DFT results

Q: What does r²SCAN on HSE06 geometries give for the zinc–nickel complex (Zn_Si–Ni_i) in diamond cubic Si (charge 0, spin 1, about C3v symmetry, nucleus: Si with 4 Si at 2.34 to 2.37 Å and 1 Ni at 2.59 Å, 2.59 Å from the atom with the most spin, mean of 3 alike) (remark: the ground state is unsure; the isotropic part lacks core polarization)?
A: The isotropic part of the ²⁹Si hyperfine tensor is 3.29 MHz and the anisotropic part b of the silicon-29 hyperfine interaction (where A∥ = a + 2b) is 0.69 MHz.